| formula | system | theory | remark | log10 of the upper limit to the high-pressure-limit rate constant (s⁻¹) at 200 °C | log10 of the upper limit to the high-pressure-limit rate constant (s⁻¹) at 300 °C | log10 of the upper limit to the high-pressure-limit rate constant (s⁻¹) at 400 °C |
|---|---|---|---|---|---|---|
| gas-phase reaction SeH(CF3) → SeH + CF3 | - | a collision-limit estimate on ωB97M-V//PBE0-D3(BJ) | not checked against measurements | -12.1 | -7.0 | -3.4 |
| gas-phase reaction AlEt3(thf) → AlEt3 + THF | thf: tetrahydrofuran | a collision-limit estimate on ωB97M-V//PBE0-D3(BJ) | not checked against measurements | 8.0 | 9.9 | 11.2 |